Cl-doped Σ9 (114)[1-10] symmetric tilt grain boundary of fcc Rh, substituted for Rh where the boundary is most open, one solute atom per 1.23 nm² of grain boundary by r²SCAN (remark: this method missed its lab check) -> segregation energy ΔE_seg from a bulk Rh substitutional site (negative if bound) -0.97 eV